First-principles data

B6N3AsP2 (Cm), +1% biaxial strain in the (001) plane by GFN1-xTB (tight binding) → ΔE vs. the undeformed cell 3.222 meV atom⁻¹, avg. in-plane stress (+ = tension) 5.577 GPa
Ta₂TiC₂Si (I4mm) by PBEsol → ΔE_f -0.45 eV per atom
α-LiAlO2 (R-3m), +0.75% biaxial strain in the (0001) plane by PBEsol+D3(BJ) → calculated direct gap E_g,dir 6.406 eV
LaCdCr₃O₇ (lanthanum cadmium chromium oxide) (Cmm2) by PBE+U → ΔE_f -2.17 eV per atom
Cd2Bi (P63/mmc) by PET-OMAD-S (machine-learned potential) → ΔE_f 0.10 eV per atom
TaNbC (tantalum niobium carbide) (P3m1), (0001) in-plane biaxial strain of +0.75% by PBE → calculated VBM–CBM gap 0.00 eV
ScGaAs₂O₈ (P-4) by PBEsol → ΔE_f -1.80 eV per atom
TlNa₂AgO₂ (thallium sodium silver oxide) (I4mm) by PBEsol → ΔE_f -0.81 eV per atom